{"compound": "L21 Pd2ZrAl", "method": "r2SCAN", "average volume per atom [Å3/atom]": 16.6}
{"compound": "GaAl2P3", "space_group": "Cc", "method": "r2SCAN", "calculated density [g/cc]": 2.93, "ΔE vs. competing phases [meV per atom]": 3, "cohesion energy [eV per atom]": 4.03}
{"compound": "AgCd2AlTe4", "space_group": "I-42m", "system": "temperature: 300, bands: hse06, carriers: electrons, doping: 19", "method": "strained cells' levels (r2SCAN, without spin-orbit coupling)", "electron DP constant [eV]": 5.5}
{"compound": "HgGeS", "space_group": "P2_1/m, No. 11", "method": "HSE06", "remark": "with a gap too narrow to bar tunnelling", "drain-induced barrier lowering (DIBL) of the n-channel transistor [mV/V]": 49, "inverse subthreshold slope of the n-channel FET [mV per decade]": 69}